Calculated properties

Formula & Space group & Functional & Remark & Mixing energy relative to CuZr and CuZn in the Pm-3m structure [meV atom⁻¹] \\
\hline
ZnZr$_{2}$Cu$_{3}$ & P-3m1 & AM05 & doubtful: it includes the strain energy of another functional's geometry & -54.31 \\